Computed values

## K3Tl2Br5 (space group C2/m)
r2SCAN+rVV10 results
K–Br nearest-neighbor distance: 3.06 Å
Tl–Br nearest-neighbor distance: 3.35 Å

## YAu2Bi intermetallic (space group #225)
r²SCAN results
Au–Bi nearest-neighbor distance: 3.10 Å
Y–Au nearest-neighbor distance: 3.10 Å

## BaMg2(BO3)2 (space group #2)
r²SCAN results
B–O nearest-neighbor distance: 1.36 Å
Mg–O nearest-neighbor distance: 1.91 Å
Ba–O nearest-neighbor distance: 2.72 Å

## Sc6Ru5Pd (space group Immm)
r²SCAN results
Sc–Ru nearest-neighbor distance: 2.74 Å
Sc–Pd nearest-neighbor distance: 2.81 Å

## C13H14FNO2S2Si (space group #2)
r2SCAN+rVV10 results
Si–C nearest-neighbor distance: 1.85 Å

## CeHg2F8 (space group I-42m)
r²SCAN results
Ce–F nearest-neighbor distance: 2.17 Å
Hg–F nearest-neighbor distance: 2.22 Å

## HfNiPd intermetallic (space group #38)
r²SCAN results
Hf–Ni nearest-neighbor distance: 2.62 Å
Hf–Pd nearest-neighbor distance: 2.69 Å

## CeMg3 (space group Fm-3m)
r²SCAN results
Ce–Mg nearest-neighbor distance: 3.22 Å
closest Mg–Mg contact distance: 3.22 Å